Calculated properties

Q: What does PBEsol give for a Zr-on-Y substitution in YVGe (P4/nmm) (substitution level 1/8)?
A: The electronic DOS in a window of about ±0.4 eV centered on the Fermi energy is 0.816 states/eV per atom, the degree of spin polarisation around EF is -3.11 %, the total magnetic moment per cell is 3.83 Bohr magnetons and the largest local magnetic moment (spin contribution) is 0.212 Bohr magnetons.

Task: estimate the r2SCAN result for a Rb-on-Ba substitution in ordered Ba₀.₅Ca₀.₅Au (P4/mmm) (substitution level 1/8).
Answer: electronic DOS in a window of about ±0.4 eV centered on the Fermi energy 0.623 states/eV per atom

Q: What does r²SCAN+D3(BJ)-ATM give for a Mg-on-Zn substitution in TiAu₃Zn₂ (P4/mmm) (substitution level 1/8)?
A: The electronic DOS in a window of about ±0.4 eV centered on the Fermi energy is 0.420 states/eV per atom, the degree of spin polarisation around EF is 14.34 % and the largest local magnetic moment (spin contribution) is 0.856 Bohr magnetons.

Q: What does SCAN give for a neutral vacancy on the Pd sublattice in Bi₂Pd (Fm3̄m) (simulation box of 24 atoms)?
A: The electronic DOS in a window of about ±0.4 eV centered on the Fermi energy is 0.399 states/eV per atom.

Q: What does HSE06 give for a neutral Ca-on-Zr antisite defect in CaY₂ZrAs₄ (P2/m) (simulation box of 32 atoms)?
A: The electronic DOS in a window of about ±0.4 eV centered on the Fermi energy is 0.211 states/eV per atom.

Q: What does PBEsol give for a Ga-on-Zn substitution in ScAuZnIn (F4̄3m) (substitution level 1/8)?
A: The electronic DOS in a window of about ±0.4 eV centered on the Fermi energy is 0.358 states/eV per atom.

Task: estimate the r2SCAN result for an In-on-Ga substitution in Mn₂Zn₅Ga (Pbam) (substitution level 1/4).
Answer: electronic DOS in a window of about ±0.4 eV centered on the Fermi energy 0.388 states/eV per atom, degree of spin polarisation around EF -35.22 %, total magnetic moment per cell 25.31 Bohr magnetons and largest local magnetic moment (spin contribution) 3.578 Bohr magnetons

Task: estimate the vdW-DF-cx result for a neutral vacancy on the Co sublattice in BaFeCoP₂ (I4̄m2) (simulation box of 25 atoms).
Answer: electronic DOS in a window of about ±0.4 eV centered on the Fermi energy 0.572 states/eV per atom

Q: What does r²SCAN+rVV10 give for Zr2Si (I4/mcm)?
A: The electronic DOS in a window of about ±0.4 eV centered on the Fermi energy is 0.524 states/eV per atom.

Q: What does PBEsol give for an O-on-B substitution in B27-titanium monoboride (substitution level 1/16)?
A: The electronic DOS in a window of about ±0.4 eV centered on the Fermi energy is 0.522 states/eV per atom.

Task: estimate the r2SCAN result for a neutral vacancy on the O sublattice (site 5 of 5) in iron(II) pyroborate (P1̄) (simulation box of 36 atoms).
Answer: electronic DOS in a window of about ±0.4 eV centered on the Fermi energy 0.190 states/eV per atom, degree of spin polarisation around EF -100 %, total magnetic moment per cell 32 Bohr magnetons and largest local magnetic moment (spin contribution) 3.694 Bohr magnetons

Q: What does optB88-vdW give for CuPd₇Ag₁₀ (Cm) (middle dopant pair)?
A: The electronic DOS in a window of about ±0.4 eV centered on the Fermi energy is 0.368 states/eV per atom.

Task: estimate the HSE06 result for a neutral vacancy on the Nb sublattice in TiSi₂NbC₄ (P3m1) (simulation box of 32 atoms).
Answer: electronic DOS in a window of about ±0.4 eV centered on the Fermi energy 0.151 states/eV per atom

Q: What does BEEF-vdW give for Ge substituting for Sn in BaAu2AlSn (Cmme) (1 in 6)?
A: The electronic DOS in a window of about ±0.4 eV centered on the Fermi energy is 0.486 states/eV per atom.

Q: What does PBEsol give for CaMgY₂Au₄ (R3̄m)?
A: The electronic DOS in a window of about ±0.4 eV centered on the Fermi energy is 0.542 states/eV per atom.

Q: What does TM give for SrPtCuGa₂ (P4/nmm)?
A: The electronic DOS in a window of about ±0.4 eV centered on the Fermi energy is 0.465 states/eV per atom.

Q: What does optB88-vdW give for a Ni-on-Al substitution in theta-Al₂Cu (I4/mcm) (with 25% nickel)?
A: The electronic DOS in a window of about ±0.4 eV centered on the Fermi energy is 0.409 states/eV per atom.

Task: estimate the PBEsol result for a neutral Nb vacancy (site 2 of 5) in Nb10Mo (C2/m) (33-atom cell).
Answer: electronic DOS in a window of about ±0.4 eV centered on the Fermi energy 1.232 states/eV per atom

Task: estimate the PBEsol result for a Rh-on-Co substitution (6-fold site) in YCo₄Al (P6̄m2) (substitution level 1/24).
Answer: electronic DOS in a window of about ±0.4 eV centered on the Fermi energy 1.115 states/eV per atom, degree of spin polarisation around EF -49.36 %, total magnetic moment per cell 24.27 Bohr magnetons and largest local magnetic moment (spin contribution) 1.368 Bohr magnetons

Q: What does r²SCAN+D3(BJ) give for Ag substituting for Zn in MgZnGa (P-6m2) (1 in 12)?
A: The electronic DOS in a window of about ±0.4 eV centered on the Fermi energy is 0.263 states/eV per atom.

Q: What does TM give for a Hf-on-Zr substitution (7-fold site) in Zr₅Sn₄ (P6₃/mcm) (substitution level 1/20)?
A: The electronic DOS in a window of about ±0.4 eV centered on the Fermi energy is 0.593 states/eV per atom.

Q: What does r²SCAN+rVV10 give for a Nb-on-W substitution (next to 2 Ge and 8 Si) in ordered W₀.₅Mo₀.₅Ge₀.₅Si₁.₅ (P4/mmm) (substitution level 1/8)?
A: The electronic DOS in a window of about ±0.4 eV centered on the Fermi energy is 0.163 states/eV per atom.

Q: What does r²SCAN+D3(BJ) give for a neutral vacancy on the S sublattice (site 4 of 8) in TaW₂MoS₈ (Cm) (simulation box of 24 atoms)?
A: The electronic DOS in a window of about ±0.4 eV centered on the Fermi energy is 0.177 states/eV per atom.

Task: estimate the vdW-DF-cx result for La4Y2Sb3P (Amm2).
Answer: electronic DOS in a window of about ±0.4 eV centered on the Fermi energy 0.865 states/eV per atom